Simulation summary

[DFT (PBEsol)] Ru2Ir3Zn (P4/mmm), (110) surface, 3.8 Å film: density of states N(E) averaged over approximately EF ± 0.2 eV = 1.751 states/eV per atom
[DFT-LDA] ScNi2Al2 (P4/nmm): density of states N(E) averaged over approximately EF ± 0.2 eV = 0.670 states/eV per atom
[r2SCAN meta-GGA] LuAu3 (100) surface (Pmmn), 4.9 Å slab: density of states N(E) averaged over approximately EF ± 0.2 eV = 0.314 states/eV per atom
[DFT (PBEsol)] BaVS3 (C2221): density of states N(E) averaged over approximately EF ± 0.2 eV = 0.647 states/eV per atom, spin polarization around the Fermi energy = 78.63 %, maximum local spin moment = 0.466 Bohr magnetons